FrK4Br5 (Immm, #71) (+3.6% uniaxial strain along [010], other dimensions held) was studied in DFT (r2SCAN), where its average nearest-neighbour interatomic distance equals 3.325 Å, its distance from francium to the closest atom in its first coordination shell equals 3.572 Å and its longest Fr bond length in the first coordination shell equals 3.637 Å.
NbCoMo4 (Cmm2, #35) (+2.4% biaxial strain in the (001) plane, other dimensions held) was studied in DFT (r2SCAN), where its average nearest-neighbour interatomic distance equals 2.632 Å, its distance from cobalt to the closest atom in its first coordination shell equals 2.496 Å and its longest Co bond length in the first coordination shell equals 2.908 Å.
TiSe2 (P63mc, #186) (+1.6% biaxial strain in the (0001) plane, other dimensions held) was studied in r²SCAN+D3(BJ), where its average nearest-neighbour interatomic distance equals 2.559 Å, its distance from selenium to the closest atom in its first coordination shell equals 2.557 Å and its longest Se bond length in the first coordination shell equals 2.562 Å.
K2PBr5 (I4mm, #107) (on the lattice of K2PCl5) was studied in DFT (r2SCAN), where its average nearest-neighbour interatomic distance equals 2.657 Å and its Br-site bond distance averaged over the first neighbor shell equals 2.476 Å.
Ca2Al2In (Immm, #71) (on the lattice of Ca2Zn2In) was studied in DFT (r2SCAN), where its average nearest-neighbour interatomic distance equals 2.850 Å and its average Al-site bond length (3 nearest neighbors) equals 2.686 Å.
Within DFT (r2SCAN), BeZn3Te4 (I-42m, #121) (+2% biaxial strain in the (001) plane, other dimensions held) is found to have an average nearest-neighbour interatomic distance of 2.569 Å, a distance from tellurium to the closest atom in its first coordination shell of 2.504 Å and a longest Te bond length in the first coordination shell of 2.692 Å.
YSc2InN4 (P4/mmm, #123) (+2% biaxial strain in the (001) plane, other dimensions held) was studied in DFT (r2SCAN), where its average nearest-neighbour interatomic distance equals 2.334 Å, its distance from indium to the closest atom in its first coordination shell equals 2.334 Å and its longest In bond length in the first coordination shell equals 2.376 Å.
K3RbBeAs2 (R3m) (on the lattice of K3RbBeP2) was studied in DFT (r2SCAN), where its average nearest-neighbour interatomic distance equals 2.764 Å and its As-site bond distance averaged over the first neighbor shell equals 2.052 Å.
Within DFT (r2SCAN), SrYPt2 (Amm2, #38) (on the lattice of CaYPt2) is found to have an average nearest-neighbour interatomic distance of 2.861 Å and an average Sr-site bond length (7 nearest neighbors) of 3.006 Å.
TiMoRu2 (Cmcm, #63) (on the lattice of TiTaRu2) was studied in DFT (r2SCAN), where its average nearest-neighbour interatomic distance equals 2.615 Å and its average Mo-site bond length (8 nearest neighbors) equals 2.736 Å.
Within DFT (r2SCAN), Si6GeCSn4 (C2, #5) (+2.4% biaxial strain in the (001) plane, other dimensions held) is found to have an average nearest-neighbour interatomic distance of 2.340 Å, a distance from tin to the closest atom in its first coordination shell of 2.320 Å and a longest Sn bond length in the first coordination shell of 2.655 Å.
Within DFT (r2SCAN), rutile TiO2 (P42/mnm, #136) (+1.8% shear strain between [110] and [001]) is found to have an average nearest-neighbour interatomic distance of 1.943 Å, a distance from oxygen to the closest atom in its first coordination shell of 1.939 Å and a longest O bond length in the first coordination shell of 1.980 Å.
Within hybrid DFT (HSE06), Mg3Cd3Se5Te (P3m1) (-2.4% uniaxial strain along [0001], other dimensions held) is found to have an average nearest-neighbour interatomic distance of 2.600 Å, a distance from selenium to the closest atom in its first coordination shell of 2.552 Å and a longest Se bond length in the first coordination shell of 2.642 Å.
Within DFT (r2SCAN), ZrAuGa (F-43m, #216) (+1.5% uniaxial strain along [001], other dimensions held) is found to have an average nearest-neighbour interatomic distance of 2.726 Å, a distance from gold to the closest atom in its first coordination shell of 2.726 Å and a longest Au bond length in the first coordination shell of 2.726 Å.
Within DFT (r2SCAN), Ca2CuIn (P4/mmm, #123) (on the lattice of Ca2AgIn) is found to have an average nearest-neighbour interatomic distance of 3.212 Å and an average Cu-site bond length (8 nearest neighbors) of 3.150 Å.
Within DFT (r2SCAN), CdAl2S4 (I-4, #82) (on the lattice of CdAl2Se4) is found to have an average nearest-neighbour interatomic distance of 2.349 Å and an average S-site bond length (3 nearest neighbors) of 2.416 Å.
Sc2InAl3N6 (P3m1) (on the lattice of Sc2GaAl3N6) was studied in DFT (r2SCAN), where its average nearest-neighbour interatomic distance equals 2.090 Å and its average In-site bond length (6 nearest neighbors) equals 2.228 Å.
GaAl2PAs2 (I-4m2, #119) (+2% uniaxial strain along [001], other dimensions held) was studied in DFT (r2SCAN), where its average nearest-neighbour interatomic distance equals 2.434 Å, its distance from phosphorus to the closest atom in its first coordination shell equals 2.408 Å and its longest P bond length in the first coordination shell equals 2.408 Å.
Within DFT (r2SCAN), Ta3Pt4Cu (Pmmm, #47) (on the lattice of Ta3Ru4Cu) is found to have an average nearest-neighbour interatomic distance of 2.607 Å and a Pt-site bond distance averaged over the first neighbor shell of 2.862 Å.
Within DFT (r2SCAN), Rh2PtGa (P4/mmm, #123) (on the lattice of Rh2PtSn) is found to have an average nearest-neighbour interatomic distance of 2.781 Å and an average Ga-site bond length (12 nearest neighbors) of 2.797 Å.
BaCu2SiS4 (I-42m, #121) (on the lattice of SrCu2SiS4) was studied in DFT (r2SCAN), where its average nearest-neighbour interatomic distance equals 2.291 Å and its average Ba-site bond length (4 nearest neighbors) equals 2.998 Å.
Within DFT (r2SCAN), Ni5Al (Cmmm, #65) (-4.5% uniaxial strain along [001], other dimensions held) is found to have an average nearest-neighbour interatomic distance of 2.410 Å, a distance from nickel to the closest atom in its first coordination shell of 2.401 Å and a longest Ni bond length in the first coordination shell of 2.502 Å.
Within DFT (r2SCAN), Zn3SSe2 (I-4m2, #119) (+2.4% biaxial strain in the (001) plane, other dimensions held) is found to have an average nearest-neighbour interatomic distance of 2.439 Å, a distance from sulfur to the closest atom in its first coordination shell of 2.399 Å and a longest S bond length in the first coordination shell of 2.399 Å.
VOCl2Br (C2/m) (on the lattice of TaOCl2Br) was studied in r²SCAN+D3(BJ), where its average nearest-neighbour interatomic distance equals 2.143 Å and its average V-site bond length (2 nearest neighbors) equals 1.902 Å.
LiSi2P3 (Imm2) (+0.75% shear strain between [001] and [100]) was studied in hybrid DFT (HSE06), where its average nearest-neighbour interatomic distance equals 2.247 Å, its distance from phosphorus to the closest atom in its first coordination shell equals 2.190 Å and its longest P bond length in the first coordination shell equals 2.458 Å.
Within DFT (r2SCAN), Cu3Au-type VPt3 (+3% uniaxial strain along [001], other dimensions held) is found to have an average nearest-neighbour interatomic distance of 2.756 Å, a distance from vanadium to the closest atom in its first coordination shell of 2.756 Å and a longest V bond length in the first coordination shell of 2.798 Å.
Within DFT (r2SCAN), β-cristobalite-type GeO2 (I-42d, #122) (+3% biaxial strain in the (001) plane, other dimensions held) is found to have an average nearest-neighbour interatomic distance of 1.750 Å, a distance from oxygen to the closest atom in its first coordination shell of 1.750 Å and a longest O bond length in the first coordination shell of 1.750 Å.
Y3CuSnSe7 (P63, #173) (on the lattice of La3CuSnSe7) was studied in hybrid DFT (HSE06), where its average nearest-neighbour interatomic distance equals 2.578 Å and its average Y-site bond length (9 nearest neighbors) equals 3.186 Å.
D022 TaAl3 (I4/mmm, #139) (-1.5% biaxial strain in the (100) plane, other dimensions held) was studied in DFT (r2SCAN), where its average nearest-neighbour interatomic distance equals 2.692 Å, its distance from aluminum to the closest atom in its first coordination shell equals 2.692 Å and its longest Al bond length in the first coordination shell equals 2.840 Å.
SnZnO2 (I41/amd, #141) was studied in DFT (r2SCAN) (remark: doubtful), where its average nearest-neighbour interatomic distance equals 2.077 Å.
Within DFT (r2SCAN), YAu2Al (Fm-3m) (on the lattice of ZrAu2Al) is found to have an average nearest-neighbour interatomic distance of 2.862 Å and an average Y-site bond length (8 nearest neighbors) of 2.862 Å.
TiAu2Zn (I4/mmm) (on the lattice of TiPd2Zn) was studied in DFT (r2SCAN), where its average nearest-neighbour interatomic distance equals 2.714 Å and its average Au-site bond length (12 nearest neighbors) equals 2.741 Å.